DFT results

ωB97X-D3(BJ) predicts that gaseous ZrCl3(Me-amd)⁺ (doublet, cation of: trichloro(N,N'-dimethylacetamidinato)zirconium) has a Hirshfeld charge on Zr of 0.67 e, a min. signed Hirshfeld charge on one Cl atom of -0.14 e, a highest Hirshfeld charge on any Cl atom of -0.12 e, a Hirshfeld charge on the N,N'-dimethylacetamidinato ligand of 0.71 e, a Hirshfeld spin population ρ_spin(Zr) of 0.01 and a lowest integrated spin density on a single Cl atom (Hirshfeld partitioning) of 0.00.
ωB97X-D3(BJ) predicts that gaseous ZrCl⁻ (triplet, anion of: zirconium monochloride) has a Hirshfeld charge on Zr of -0.60 e, a Hirshfeld charge on Cl of -0.40 e, a Hirshfeld spin population ρ_spin(Zr) of 1.95 and a Hirshfeld spin population ρ_spin(Cl) of 0.05.
ωB97X-D3(BJ) predicts that gaseous ZrCpBr3⁻ (doublet, anion of: tribromo(cyclopentadienyl)zirconium) has a Hirshfeld charge on Zr of 0.32 e, a total Hirshfeld charge of the cyclopentadienyl group of -0.27 e, a min. signed Hirshfeld charge on one Br atom of -0.36 e, a highest Hirshfeld charge on any Br atom of -0.33 e, a Hirshfeld spin population ρ_spin(Zr) of 0.66 and a sum of Hirshfeld atomic spin populations over the Cp ligand of 0.18.
ωB97X-D3(BJ) gives gaseous ZrEt4 (name: tetraethylzirconium) a Hirshfeld charge on Zr of 0.69 e and a Hirshfeld group charge per CH2CH3 unit of -0.18 e.
ωB97X-D3(BJ) predicts that gaseous Zr(NEtMe)2⁻ (doublet, anion of: bis(ethylmethylamido)zirconium) has a Hirshfeld charge on Zr of -0.20 e, a Hirshfeld charge on each ethylmethylamido ligand of -0.40 e, a Hirshfeld spin population ρ_spin(Zr) of 0.96 and a Hirshfeld spin population on each ethylmethylamido ligand of 0.02.
ωB97X-D3(BJ) predicts that gaseous ZrCp2Me⁻ (singlet, anion of: bis(cyclopentadienyl)(methyl)zirconium) (remark: a ground state's spin is unsure) has a Hirshfeld charge on Zr of 0.26 e, a net charge on each Cp ligand from Hirshfeld population analysis of -0.44 e and a net Hirshfeld charge on the Me ligand of -0.37 e.
ωB97X-D3(BJ) gives gaseous ZrCl4(AsH3) (name: (arsine)tetrachlorozirconium) a Hirshfeld charge on Zr of 0.52 e, a min. signed Hirshfeld charge on one Cl atom of -0.19 e, a highest Hirshfeld charge on any Cl atom of -0.18 e and a Hirshfeld charge on the arsine ligand of 0.22 e.
ωB97X-D3(BJ) predicts that gaseous ZrF(NMe2)2 (name: bis(dimethylamido)fluorozirconium) has a Hirshfeld charge on Zr of 0.57 e, a Hirshfeld charge on F of -0.32 e, a sum of Hirshfeld atomic charges within each NMe2 ligand of -0.13 e, a Hirshfeld spin population ρ_spin(Zr) of 0.95, a Hirshfeld spin population ρ_spin(F) of 0.01 and a Hirshfeld spin population summed over the atoms of each NMe2 ligand of 0.02.
ωB97X-D3(BJ) gives gaseous ZrF(OH)2 (name: fluorodihydroxozirconium) a Hirshfeld charge on Zr of 0.73 e, a Hirshfeld charge on F of -0.30 e, a sum of the O and H Hirshfeld charges in each hydroxo ligand of -0.21 e, a Hirshfeld spin population ρ_spin(Zr) of 0.96, a Hirshfeld spin population ρ_spin(F) of 0.01 and a spin population on each coordinated hydroxide from Hirshfeld analysis of 0.01.
ωB97X-D3(BJ) gives gaseous Zr(OEt) (name: ethoxozirconium) a Hirshfeld charge on Zr of 0.15 e, a Hirshfeld fragment charge of the ethoxido ligand of -0.15 e, a Hirshfeld spin population ρ_spin(Zr) of 1.00 and a Hirshfeld ρ_spin(OEt) of 0.00.
ωB97X-D3(BJ) predicts that gaseous Zr(NCO)(OMe)3⁻ (doublet, anion of: (isocyanato)trimethoxozirconium) has a Hirshfeld charge on Zr of 0.57 e, a Hirshfeld charge on the isocyanato ligand of -0.54 e, a minimum q_Hirshfeld among the OMe ligands of -0.35 e, a max. Hirshfeld charge per OMe ligand of -0.34 e, a Hirshfeld spin population ρ_spin(Zr) of 0.86 and a Hirshfeld spin population on the isocyanato ligand of 0.04.
ωB97X-D3(BJ) predicts that gaseous ZrHCl3⁻ (doublet, anion of: trichlorohydridozirconium) has a Hirshfeld charge on Zr of 0.28 e, a Hirshfeld charge on H of -0.23 e, a min. signed Hirshfeld charge on one Cl atom of -0.36 e, a highest Hirshfeld charge on any Cl atom of -0.34 e, a Hirshfeld spin population ρ_spin(Zr) of 0.86 and a Hirshfeld spin population ρ_spin(H) of 0.02.
ωB97X-D3(BJ) gives gaseous ZrHF2 (name: difluorohydridozirconium) a Hirshfeld charge on Zr of 0.76 e, a Hirshfeld charge on H of -0.20 e, a partial charge per F atom (Hirshfeld) of -0.28 e, a Hirshfeld spin population ρ_spin(Zr) of 0.98, a Hirshfeld spin population ρ_spin(H) of 0.00 and a Hirshfeld spin population on each F atom of 0.01.
ωB97X-D3(BJ) predicts that gaseous Zr(SiCl3)Cl3 (name: trichloro(trichlorosilyl)zirconium) has a Hirshfeld charge on Zr of 0.56 e, a Hirshfeld charge on the trichlorosilyl ligand of -0.14 e and a charge from Hirshfeld population analysis on each terminal Cl bound to the central Zr of -0.14 e.
ωB97X-D3(BJ) gives gaseous ZrCpF3⁺ (doublet, cation of: (cyclopentadienyl)trifluorozirconium) a Hirshfeld charge on Zr of 0.95 e, a total Hirshfeld charge of the cyclopentadienyl group of 0.73 e, a partial charge per F atom (Hirshfeld) of -0.23 e, a Hirshfeld spin population ρ_spin(Zr) of 0.07, a sum of Hirshfeld atomic spin populations over the Cp ligand of 0.89 and a Hirshfeld spin population on each F atom of 0.00.
ωB97X-D3(BJ) predicts that gaseous ZrF4(AsH3) (name: (arsine)tetrafluorozirconium) has a Hirshfeld charge on Zr of 0.87 e, a partial charge per F atom (Hirshfeld) of -0.28 e and a Hirshfeld charge on the arsine ligand of 0.25 e.
ωB97X-D3(BJ) predicts that gaseous ZrI2⁺ (doublet, cation of: zirconium diiodide) has a Hirshfeld charge on Zr of 0.82 e, a partial charge per I atom (Hirshfeld) of 0.09 e, a Hirshfeld spin population ρ_spin(Zr) of 1.00 and a Hirshfeld spin population on each I atom of 0.00.
ωB97X-D3(BJ) gives gaseous ZrBr (name: zirconium monobromide) (remark: a ground state's spin is unsure) a Hirshfeld charge on Zr of 0.26 e, a Hirshfeld charge on Br of -0.26 e, a Hirshfeld spin population ρ_spin(Zr) of 2.93 and a Hirshfeld spin population ρ_spin(Br) of 0.07.
ωB97X-D3(BJ) predicts that gaseous ZrCpH2 (name: (cyclopentadienyl)dihydridozirconium) has a Hirshfeld charge on Zr of 0.45 e, a total Hirshfeld charge of the cyclopentadienyl group of 0.00 e, a charge from Hirshfeld population analysis on each terminal H bound to the central Zr of -0.22 e, a Hirshfeld spin population ρ_spin(Zr) of 0.88, a sum of Hirshfeld atomic spin populations over the Cp ligand of 0.11 and a spin population (Hirshfeld) of each terminal hydrogen attached to the central zirconium of 0.
ωB97X-D3(BJ) predicts that gaseous ZrI3 (name: zirconium triiodide) has a Hirshfeld charge on Zr of 0.36 e, a partial charge per I atom (Hirshfeld) of -0.12 e, a Hirshfeld spin population ρ_spin(Zr) of 0.96 and a Hirshfeld spin population on each I atom of 0.01.
ωB97X-D3(BJ) predicts that gaseous ZrCl⁺ (triplet, cation of: zirconium monochloride) has a Hirshfeld charge on Zr of 1.04 e, a Hirshfeld charge on Cl of -0.04 e, a Hirshfeld spin population ρ_spin(Zr) of 1.98 and a Hirshfeld spin population ρ_spin(Cl) of 0.03.
ωB97X-D3(BJ) predicts that gaseous ZrF(OH)3⁺ (doublet, cation of: fluorotrihydroxozirconium) has a Hirshfeld charge on Zr of 1.18 e, a Hirshfeld charge on F of -0.22 e, a lowest Hirshfeld charge on a single hydroxo ligand of -0.10 e, a maximum Hirshfeld group charge q(OH) of an individual hydroxo ligand of 0.08 e, a Hirshfeld spin population ρ_spin(Zr) of -0.03 and a Hirshfeld spin population ρ_spin(F) of 0.00.
ωB97X-D3(BJ) gives gaseous Zr(CH2Ph)Cl3⁻ (doublet, rearranged, anion of: (benzyl)trichlorozirconium) a Hirshfeld charge on Zr of 0.44 e, a min. signed Hirshfeld charge on one Cl atom of -0.34 e, a highest Hirshfeld charge on any Cl atom of -0.30 e, a Hirshfeld spin population ρ_spin(Zr) of 0.53, a lowest integrated spin density on a single Cl atom (Hirshfeld partitioning) of 0.03 and a most positive spin population of an individual chlorine atom from Hirshfeld analysis of 0.04.
ωB97X-D3(BJ) predicts that gaseous Zr(NMe2)(OH) (name: (dimethylamido)(hydroxo)zirconium) (remark: a ground state's spin is unsure) has a Hirshfeld charge on Zr of 0.36 e, a Hirshfeld charge of the dimethylamido group of -0.15 e and a Hirshfeld partial charge of the OH fragment of -0.22 e.